Computed values

## low-density a-InGaZnO4 (ρ = 4.75 g/cm³), O atom (bonded to 2 In and 2 Zn; 3.62 Å from the defect) at interstitial H (charge -1; as a hydroxyl; nearest metals Zn at 2.6 Å, In at 2.8 Å, In at 2.8 Å, Zn at 2.9 Å and Zn at 3.1 Å)
r2SCAN meta-GGA results
remark: such values missed their lab check; a learned potential made the glass; it may ionize in a larger cell; metals trap two of the electrons, and in HSE06 such forms are almost never as stable as charge +1
C_Q (e²qQ/h) of ¹⁷O: 3.57 MHz
quadrupolar asymmetry: 0.78

## a-SiO2 with OH coverage of 4.1 nm⁻², surface O atom (bonded to Si, and to Mo of the adsorbate; accepting 2 H bonds from O; 0.4 Å below the adsorbate-free surface's top heavy atom) beside reacted Mo(NMe2)4 (turned into C8H25MoN4 (with H from the slab, on O)), adsorption density 0.69 nm⁻²
r2SCAN ΔSCF on r2SCAN+rVV10 geometries results
remark: its lab check passed, but had no case like this; one small patch, and a learned potential made the glass; the surface is metastable, as it has a lower form; other products may be lower
O 1s core ionization energy (relative to the vacuum level of the surface with no adsorbate, calibrated using one experimental peak): 536.00 eV
binding energy offset of the oxygen 1s photoemission peak from the substrate's own peak: -2.21 eV
initial-state O 1s chemical shift referenced to the substrate signal: -1.46 eV
final-state (screening) contribution to the O 1s binding energy shift from the substrate line: -0.75 eV